## OSc4Y (Cmcm), In on the Y site, 1 in 4
r2SCAN meta-GGA results
average DOS within approximately ±0.4 eV of the Fermi level: 1.034 states/eV per atom

## Au3NaTe4Zr (P-43m), neutral Zr on the Na site, 36-atom cell
AM05 results
remark: doubtful: the moment doesn't fit the electron count, so bands are partly filled on this k-mesh
net spin magnetic moment per cell: 1.247 Bohr magnetons
largest local spin magnetic moment μ_spin: 0.575 Bohr magnetons

## VSe5 (Cmcm)
r²SCAN+D3(BJ) results
formation energy from the elements: -0.40 eV per atom

## Ni2ScZr2 (P4/mbm), (100)-oriented surface, 10.9 Å film
HSE06 hybrid DFT results
remark: doubtful: it includes the strain energy of another functional's geometry
surface energy per unit area: 1.60 J m⁻²

## AlCa2F8 (C2/m)
PET-MAD-S 1.6 (machine-learned potential) results
G_Hill: 30.15 GPa
Hill Young's modulus E_H: 80.02 GPa
VRH Poisson's ratio: 0.327
isotropic aggregate V_P: 6.167 km/s
v_t (polycrystal): 3.128 km/s
Θ_D (elastic): 447.5 K

## EuP2Ru2 (I4/mmm)
vdW-DF2 results
average DOS within approximately ±0.4 eV of the Fermi level: 1.109 states/eV per atom
spin polarisation near the Fermi level: 69.33 %
largest local spin magnetic moment μ_spin: 6.473 Bohr magnetons

## ZrPdSn (Pnma), (001) surface, 11.8 Å film
r2SCAN meta-GGA results
average DOS within approximately ±0.2 eV of the Fermi level: 0.718 states/eV per atom

## BaAg2SiSTe3 (P1), O substituting for S, 1 in 4
SevenNet-l3i5 (machine-learned potential) results
ΔE_sub: -1.49 eV

## InLa2Pt2 (P4/mbm), (100)-oriented surface, 3.9 Å film
MS0 results
remark: doubtful: it includes the strain energy of another functional's geometry
surface energy per unit area: 1.05 J m⁻²

## Ti4In, (010) film, about 8 Å thick ({001} on the underlying tetragonal axes), with Al for the outermost In
r2SCAN meta-GGA results
remark: doubtful
E_vac − E_F: 3.84 eV

## macedonite (lead(II) titanate), Cu on the Ti site, 1 in 8
PBEsol+U results
remark: doubtful: the moment doesn't fit the electron count, so bands are partly filled on this k-mesh
theoretical largest spacing between adjacent energy levels near the Fermi level: 1.699 eV
theoretical highest occupied to lowest unoccupied eigenvalue gap: 0.000 eV

## CuF5Fr2 (P4/mmm)
DFT (PBEsol) results
remark: doubtful: a reported test of magnetic order or of stability may not show what is said of it
largest local spin magnetic moment μ_spin: 0.525 Bohr magnetons

## aluminium tetraoxycarbide (Cmc2_1), (010)-oriented surface, 8.6 Å film
DFT (PBEsol) results
ionization potential (IP): 5.56 eV

## InMgN2Ti4 (P-6m2), (11-20)-oriented surface, 7.6 Å film
DFT (PBEsol) results
E_vac − E_F: 3.50 eV

## AgGa3Ge4Sr2 (P-4m2)
r2SCAN meta-GGA results
average DOS within approximately ±0.4 eV of the Fermi level: 0.290 states/eV per atom

## Al8GeIr2 (C2/m), (010)-oriented surface, 21.4 Å film
r²SCAN+SOC results
E_vac − E_F: 4.38 eV